Computed values

Task: estimate the PBE result for Bi2PbSnO6 (space group R-3).
Answer: volume per atom 17.1 Å^3/atom

Q: What does PBE+D3(BJ) give for Au2SO4 (space group Fddd)?
A: The calculated density is 7.066 g/cm³ and the a-axis lattice constant is 4.992 Å.